aluminum nitride (AlN), Ge<sub>Al</sub>–Sc<sub>Al</sub> center, charge 0, spin 1/2, about C1 symmetry, nucleus: N with 2 Al at 1.84 to 1.86 Å, 1 Ge at 1.89 Å and 1 Sc at 2.08 Å, 1.89 Å from the atom with the most spin / HSE06 (remark: this charge is never the stable one) / principal ¹⁴N hyperfine value (smallest in size) 30.5 MHz / principal ¹⁴N hyperfine value (middle in size) 30.7 MHz / principal ¹⁴N hyperfine value (largest in size) 46.0 MHz / core-polarization part of the isotropic ¹⁴N hyperfine coupling -4.35 MHz
hexagonal boron nitride, Si<sub>B</sub>–H<sub>i</sub> center, at the measured lattice, charge +1, spin 1/2, about Cs symmetry, nucleus: N with 1 H at 1.03 Å, 2 B at 1.52 Å and 1 Si at 1.80 Å, 1.8 Å from the atom with the most spin / HSE06 (remark: this charge is never the stable one) / principal ¹⁴N hyperfine value (smallest in size) 33.9 MHz / principal ¹⁴N hyperfine value (middle in size) 34.1 MHz / principal ¹⁴N hyperfine value (largest in size) 43.3 MHz / core-polarization part of the isotropic ¹⁴N hyperfine coupling -2.09 MHz